## glassy Te₀.₄₃As₀.₂₉Si₀.₁₆Sb₀.₁₂
r2SCAN results
remark: a learned potential made the glass
static dielectric constant: 20.1

## glassy silicon magnesium yttrium oxynitride (Mg/(Si+Mg+Y) = 0.33, Y/(Si+Mg+Y) = 0.09, N/(N+O) = 0.2)
r²SCAN with HSE06's shift results
remark: a learned potential made the glass
theoretical optical gap E_opt from Tauc extrapolation: 5.34 eV
refractive index at 633 nm: 1.717

## glassy Te₀.₆₄S₀.₂₆Ge₀.₁
r²SCAN with HSE06's shift results
remark: a learned potential made the glass; this method failed a lab check: Tauc gap, between like materials
theoretical optical gap E_opt from Tauc extrapolation: 0.762 eV

## amorphous Si94Al6 oxynitride with 83% N
r²SCAN+rVV10 results
remark: a learned potential made the glass
density: 3.023 g cm⁻³
Young's modulus: 241 GPa
average cation coordination number: 4.05
avg. bond length: 1.737 Å
energy of formation ΔE_f: -1.36 eV per atom

## glassy In₀.₈₅W₀.₀₈Hf₀.₀₇O₁.₆₅
r²SCAN with HSE06's shift results
remark: a learned potential made the glass
theoretical optical gap E_opt from Tauc extrapolation: 2.86 eV
refractive index at 633 nm: 2.109

## amorphous Ge47Se53
r²SCAN with HSE06's shift results
remark: a learned potential made the glass; this method failed a lab check: Tauc gap, between like materials
theoretical optical gap E_opt from Tauc extrapolation: 0.990 eV

## glassy Ti₀.₅₉Al₀.₂₉Ta₀.₁₂O₁.₉₁
r²SCAN with HSE06's shift results
remark: a learned potential made the glass
theoretical optical gap E_opt from Tauc extrapolation: 4.24 eV
refractive index at 633 nm: 2.153

## glassy Hf₀.₆₇Si₀.₂₇Zr₀.₀₆O₂
r2SCAN results
remark: a learned potential made the glass
static dielectric constant: 13.4

## amorphous Hf27Ta27Zr24Si22 oxide
r²SCAN+rVV10 results
remark: a learned potential made the glass
density: 6.551 g cm⁻³
Young's modulus: 112 GPa
average cation coordination number: 5.68
avg. bond length: 2.007 Å
energy of formation ΔE_f: -3.33 eV per atom

## glassy aluminum silicon boron oxynitride (Si/(Al+Si+B) = 0.26, B/(Al+Si+B) = 0.14, N/(N+O) = 0.25)
r2SCAN results
remark: a learned potential made the glass
static dielectric constant: 7.93

## glassy Ta₀.₈₉Y₀.₁₁O₂.₃₉
r2SCAN results
remark: a learned potential made the glass
static dielectric constant: 18.9

## melt-quenched amorphous Fe₀.₆B₀.₂Co₀.₁₂Ni₀.₀₈
r2SCAN results
remark: a learned potential made the glass
density: 7.571 g cm⁻³
⟨CN⟩: 12.2
avg. bond length: 2.459 Å
energy of formation ΔE_f: 0.00472 eV per atom

## glassy Te₀.₅₁Sb₀.₂₅Ga₀.₂₄
r²SCAN with HSE06's shift results
remark: a learned potential made the glass; this method failed a lab check: Tauc gap, between like materials
theoretical optical gap E_opt from Tauc extrapolation: 0.596 eV

## glassy Hf₀.₃₇La₀.₃₁Al₀.₂₅Si₀.₀₇O₁.₇₂
r²SCAN+rVV10 results
remark: a learned potential made the glass
density: 6.526 g cm⁻³
Young's modulus: 111 GPa
average cation coordination number: 5.89
avg. bond length: 2.170 Å
energy of formation ΔE_f: -3.59 eV per atom

## amorphous Ge32As11Se33Te24
r²SCAN+rVV10 results
remark: a learned potential made the glass
density: 4.844 g cm⁻³
Young's modulus: 22.5 GPa
⟨CN⟩: 2.73
avg. bond length: 2.505 Å
energy of formation ΔE_f: -0.0547 eV per atom

## glassy Ta₀.₇₄Si₀.₂₆O₂.₃₇
r²SCAN+rVV10 results
remark: a learned potential made the glass
density: 5.867 g cm⁻³
Young's modulus: 73.1 GPa
average cation coordination number: 5.01
avg. bond length: 1.872 Å
energy of formation ΔE_f: -2.98 eV per atom

## glassy S₀.₆₆As₀.₃₄
r²SCAN with HSE06's shift results
remark: a learned potential made the glass
refractive index at 1550 nm: 2.396

## amorphous Ge12Si6Se61S21
r²SCAN with HSE06's shift results
remark: a learned potential made the glass
refractive index at 1550 nm: 2.310

## glassy Al₀.₃₈Si₀.₂₆Y₀.₂₄Hf₀.₁₂O₁.₆₉
r²SCAN with HSE06's shift results
remark: a learned potential made the glass
theoretical optical gap E_opt from Tauc extrapolation: 6.02 eV
refractive index at 633 nm: 1.777

## glassy Al₀.₆₅Si₀.₁₉La₀.₁₆O₁.₅₉
r²SCAN with HSE06's shift results
remark: a learned potential made the glass
refractive index at 633 nm: 1.715

## amorphous Si75Zr25 oxynitride with 7% N
r2SCAN results
remark: a learned potential made the glass
static dielectric constant: 7.03

## glassy La₀.₄₇Ti₀.₂Nb₀.₁₇Ge₀.₁₆O₁.₈₅
r²SCAN with HSE06's shift results
remark: a learned potential made the glass
theoretical optical gap E_opt from Tauc extrapolation: 4.71 eV
refractive index at 633 nm: 2.039

## glassy Si₀.₆₃Al₀.₁₅Sr₀.₁₂Li₀.₁O₁.₆₆
r²SCAN+rVV10 results
remark: a learned potential made the glass
density: 2.604 g cm⁻³
Young's modulus: 67.1 GPa
average cation coordination number: 4.28
avg. bond length: 1.858 Å
energy of formation ΔE_f: -3.04 eV per atom

## glassy Y₀.₇₈Zr₀.₂₂O₁.₆₁
r²SCAN with HSE06's shift results
remark: a learned potential made the glass
theoretical optical gap E_opt from Tauc extrapolation: 5.33 eV
refractive index at 633 nm: 2.010